{"formula": "BaLaBi", "sg": "I4/mmm, #139", "xc": "r2SCAN+rVV10", "formation energy [eV/atom]": -0.96}
{"formula": "RbNa2Sc(BO3)2", "sg": "P-3m1, #164", "xc": "BEEF-vdW", "formation energy [eV/atom]": -2.44}
{"formula": "orthorhombic BiTaO4", "xc": "DFT (r2SCAN)", "formation energy [eV/atom]": -2.43}
{"formula": "RbVMoO6", "sg": "Cc, #9", "xc": "DFT (r2SCAN)", "formation energy [eV/atom]": -2.34}
{"formula": "W3Se4S2", "sg": "P-6m2, #187", "xc": "rev-vdW-DF2", "formation energy [eV/atom]": -0.63}
{"formula": "TiO2", "sg": "P2/m, #10", "experiment": "TiO2 (phase not stated): formation enthalpy -938.7 kJ/mol (298 K)", "xc": "DFT (r2SCAN)", "formation energy [eV/atom]": -3.29}
{"formula": "CaI2", "sg": "Pbcn", "experiment": "CaI2 (P-3m1): formation enthalpy -128.49 kcal/mol (298 K)", "xc": "r2SCAN+rVV10", "formation energy [eV/atom]": -1.81}
{"formula": "HCl", "sg": "P6_3/mcm, #193", "xc": "r2SCAN+rVV10", "formation energy [eV/atom]": -0.61}